Calculated properties

compound, system, theory, remark, "O 1s binding energy shift in the initial-state approximation, relative to the O mean in the pristine film [eV]", defect-induced initial-state shift in the O 1s binding energy of the same atom [eV]
a-InGaZnO₄ model prepared by cooling at 3 K/ps, "O atom (bonded to 2 In and 2 Zn; 3.71 Å from the defect) at interstitial H (charge -1; as H on metal; nearest metals In at 1.7 Å, Zn at 2.5 Å, Ga at 2.7 Å, Ga at 2.7 Å and Ga at 3.6 Å)", DFT (r2SCAN), "not checked against measurements; a learned potential made the glass; usually not the lowest form at this charge; includes a lasting rearrangement of the glass; without the cell's charged background, about 0.2 eV higher per unit of positive charge; with the core hole its sign may differ", -0.19, 0.07
a-In–Ga–Zn–O with cation ratio In:Ga:Zn = 1:1:4, "O atom (bonded to 1 Ga and 3 Zn; 3.26 Å from the defect) at an O vacancy (charge +2; the missing O was bonded to 1 In, 1 Ga and 1 Zn; nearest metals In at 2.3 Å, Zn at 2.5 Å, Ga at 2.7 Å, In at 3.4 Å and In at 3.5 Å)", DFT (r2SCAN), "not checked against measurements; a learned potential made the glass; without the cell's charged background, about 0.2 eV higher per unit of positive charge; with the core hole its sign may differ", 1.02, 0.18
"gallium zinc oxide (amorphous, 1 Ga per 1 Zn)", "O atom (bonded to 2 Ga and 1 Zn; 3.96 Å from the defect) at an O vacancy (charge 0; the missing O was bonded to 3 Ga; nearest metals Ga at 1.5 Å, Ga at 1.7 Å, Ga at 2.7 Å, Zn at 3.1 Å and Zn at 3.2 Å)", DFT (r2SCAN), not checked against measurements; a learned potential made the glass; with the core hole its sign may differ, -0.34, -0.09
a-In–Ga–Zn–O with cation ratio In:Ga:Zn = 5:1:3, "O atom (bonded to 3 In and 1 Zn; 3.43 Å from the defect) at an O vacancy (charge 0; the missing O was bonded to 3 In; nearest metals In at 2.0 Å, Zn at 2.2 Å, In at 2.4 Å, In at 2.5 Å and In at 2.9 Å)", DFT (r2SCAN), not checked against measurements; a learned potential made the glass; the structure isn't a minimum in HSE06; it may ionize in a larger cell; with the core hole its sign may differ, 0.05, 0.08
amorphous In-Ga-Zn oxide (In:Ga:Zn = 10:1:1), "O atom (bonded to 4 In; 3.03 Å from the defect) at interstitial H (charge -1; as a hydroxyl; nearest metals Zn at 2.3 Å, Ga at 2.4 Å, In at 2.6 Å, In at 2.6 Å and In at 2.9 Å)", DFT (r2SCAN), "not checked against measurements; a learned potential made the glass; it may ionize in a larger cell; metals trap two of the electrons, and in HSE06 such forms are almost never as stable as charge +1; includes a lasting rearrangement of the glass; without the cell's charged background, about 0.2 eV higher per unit of positive charge; with the core hole its sign may differ", 0.32, 0.26
a-In–Ga–Zn–O with cation ratio In:Ga:Zn = 1:1:2, "O atom (bonded to 1 In and 2 Zn; 3.54 Å from the defect) at interstitial H (charge +1; as a hydroxyl; nearest metals Zn at 2.5 Å, Zn at 2.6 Å, In at 2.8 Å, Zn at 2.8 Å and Zn at 2.9 Å)", DFT (r2SCAN), "not checked against measurements; a learned potential made the glass; without the cell's charged background, about 0.2 eV higher per unit of positive charge; with the core hole its sign may differ", -0.50, 0.18
a-In–Ga–Zn–O with cation ratio In:Ga:Zn = 4:1:1, "O atom (bonded to 1 In, 2 Ga and 1 Zn; 2.73 Å from the defect) at an O vacancy (charge +2; the missing O was bonded to 2 In and 2 Zn; nearest metals In at 2.0 Å, Zn at 2.4 Å, In at 2.7 Å, Zn at 2.8 Å and In at 3.4 Å)", DFT (r2SCAN), "not checked against measurements; a learned potential made the glass; includes a lasting rearrangement of the glass; without the cell's charged background, about 0.2 eV higher per unit of positive charge; with the core hole its sign may differ", 0.78, 0.54
amorphous In-Ga-Zn oxide (In:Ga:Zn = 1:4:1), "O atom (bonded to 3 Ga; 3.14 Å from the defect) at an O vacancy holding one H (charge +1; as H on metal; the missing O was bonded to 1 In and 2 Ga; nearest metals Ga at 1.9 Å, In at 2.5 Å, Ga at 2.9 Å, Ga at 2.9 Å and Ga at 3.3 Å)", DFT (r2SCAN), "not checked against measurements; a learned potential made the glass; without the cell's charged background, about 0.2 eV higher per unit of positive charge; with the core hole its sign may differ", -0.48, 0.28
a-In–Ga–Zn–O with cation ratio In:Ga:Zn = 2:1:2, "O atom (bonded to 3 In and 1 Zn; 3.00 Å from the defect) at interstitial H (charge +1; as a hydroxyl; nearest metals Ga at 2.3 Å, Zn at 2.5 Å, In at 2.5 Å, Ga at 2.6 Å and Zn at 2.9 Å)", DFT (r2SCAN), "not checked against measurements; a learned potential made the glass; without the cell's charged background, about 0.2 eV higher per unit of positive charge; with the core hole its sign may differ", 0.11, 0.10
a-In–Ga–Zn–O with cation ratio In:Ga:Zn = 4:2:3, "O atom (bonded to 1 In and 2 Zn; 2.61 Å from the defect) at interstitial H (charge -1; as H on metal; nearest metals Zn at 1.7 Å, In at 2.0 Å, Zn at 2.4 Å, Ga at 3.2 Å and In at 3.2 Å)", DFT (r2SCAN), "not checked against measurements; a learned potential made the glass; usually not the lowest form at this charge; without the cell's charged background, about 0.2 eV higher per unit of positive charge; with the core hole its sign may differ", -0.77, -0.43
a-In–Ga–Zn–O with cation ratio In:Ga:Zn = 2:1:3, "O atom (bonded to 2 In and 2 Zn; 2.32 Å from the defect) at interstitial H (charge -1; as a hydroxyl; nearest metals Zn at 2.4 Å, Zn at 2.6 Å, In at 2.7 Å, In at 2.7 Å and Zn at 2.8 Å)", DFT (r2SCAN), "not checked against measurements; a learned potential made the glass; it may ionize in a larger cell; metals trap two of the electrons, and in HSE06 such forms are almost never as stable as charge +1; includes a lasting rearrangement of the glass; without the cell's charged background, about 0.2 eV higher per unit of positive charge; with the core hole its sign may differ", -0.26, -0.21
a-In–Ga–Zn–O with cation ratio In:Ga:Zn = 3:1:2, "O atom (bonded to 3 In and 1 Zn; 2.55 Å from the defect) at interstitial H (charge -1; as H on metal; nearest metals Zn at 1.7 Å, In at 1.9 Å, In at 2.8 Å, Zn at 3.0 Å and Zn at 3.2 Å)", DFT (r2SCAN), "not checked against measurements; a learned potential made the glass; usually not the lowest form at this charge; includes a lasting rearrangement of the glass; without the cell's charged background, about 0.2 eV higher per unit of positive charge; with the core hole its sign may differ", 0.18, -0.05
"indium gallium oxide (amorphous, 1 In per 5 Ga)", "O atom (bonded to 3 Ga; 3.80 Å from the defect) at an O vacancy holding one H (charge -1; as H on metal; the missing O was bonded to 3 Ga; nearest metals Ga at 2.1 Å, Ga at 2.2 Å, Ga at 2.3 Å, Ga at 3.1 Å and Ga at 3.7 Å)", DFT (r2SCAN), "not checked against measurements; a learned potential made the glass; metals trap two of the electrons, and in HSE06 such forms are almost never as stable as charge +1; includes a lasting rearrangement of the glass; without the cell's charged background, about 0.2 eV higher per unit of positive charge; with the core hole its sign may differ", 0.07, 0.20
a-In–Ga–Zn–O with cation ratio In:Ga:Zn = 1:3:6, "O atom (bonded to 2 Ga and 1 Zn; to 3 Ga and 1 Zn without the defect; 2.46 Å from the defect) at an O vacancy holding one H (charge -1; as H on metal; the missing O was bonded to 2 Ga and 1 Zn; nearest metals Ga at 1.8 Å, Zn at 2.0 Å, Ga at 2.4 Å, Zn at 2.5 Å and Zn at 3.1 Å)", DFT (r2SCAN), "not checked against measurements; a learned potential made the glass; it may ionize in a larger cell; metals trap two of the electrons, and in HSE06 such forms are almost never as stable as charge +1; without the cell's charged background, about 0.2 eV higher per unit of positive charge; with the core hole its sign may differ", 0.10, 0.00
non-crystalline Ga₂O₃, "O atom (bonded to 3 Ga; 3.53 Å from the defect) at an O vacancy (charge +2; the missing O was bonded to 3 Ga; nearest metals Ga at 2.3 Å, Ga at 2.4 Å, Ga at 2.7 Å, Ga at 3.0 Å and Ga at 3.3 Å)", DFT (r2SCAN), "not checked against measurements; a learned potential made the glass; without the cell's charged background, about 0.2 eV higher per unit of positive charge; with the core hole its sign may differ", 0.09, 0.07
amorphous In-Zn oxide (In:Zn = 1:1), "O atom (bonded to 3 In and 1 Zn; 3.69 Å from the defect) at an O vacancy (charge 0; the missing O was bonded to 2 In and 1 Zn; nearest metals Zn at 1.7 Å, In at 1.7 Å, In at 2.1 Å, In at 3.2 Å and In at 3.4 Å)", DFT (r2SCAN), not checked against measurements; a learned potential made the glass; with the core hole its sign may differ, -0.17, 0.19